Calculated properties

compound & space group & theory & remark & formation energy [eV/atom] \\
\hline
rhombohedral Ga3 O8 Sc1 Zn2 & No. 166 & LDA & doubtful: it includes the strain energy of another functional's geometry & -2.38 \\
tetragonal Ag1 Cd1 Sc1 Y1 & No. 99 & PET-MAD-S 1.6 (machine-learned potential) & - & -0.33 \\
rhombohedral Al2 As4 Ga5 Sb3 & No. 160 & LDA & doubtful: it includes the strain energy of another functional's geometry & -0.22 \\
tetragonal Cs2 Hg1 Se4 Si1 & No. 82 & GGA-PBEsol & - & -0.78 \\